Computed values

Task: estimate the PBEsol result for monoclinic ordered Sb2Se0.5Te2.5 in C2/m.
Answer: D(E) averaged from about 0.2 eV below to about 0.2 eV above E_F 0.294 states/eV per atom

Task: estimate the HSE06 result for Hf2NbC3 in P-3m1 (-0.8% uniaxial strain along [0001]).
Answer: D(E) averaged from about 0.2 eV below to about 0.2 eV above E_F 0.203 states/eV per atom, elastic strain energy 1.203 meV per atom and uniaxial normal stress (compression negative) -4.018 GPa